First-principles data

| compound | space group | case | theory | unit-cell parameter a [Å] | unit cell dimension b [Å] | c-axis lattice parameter [Å] | ρ [g/cm^3] | average distance from each atom to its closest neighbor [Å] | minimum first-shell distance around Se [Å] |
|---|---|---|---|---|---|---|---|---|---|
| Zr2S3Se | Fmm2, #42 | 4 GPa | rVV10 | 6.173 | 9.175 | 7.959 | 5.270 | 2.545 | 2.391 |